| Formula | Space group | System | Method | Remark | Near-Fermi-level density of states (DOS, window half-width ≈ 0.2 eV) [states/eV per atom] |
|---|---|---|---|---|---|
| NiLiSe2S2 | P2/m | on the lattice of NiCuSe2S2 | DFT (PBE) | - | 0.549 |
| In4AlN3As2 | R3m | - | revPBE | doubtful | 0.165 |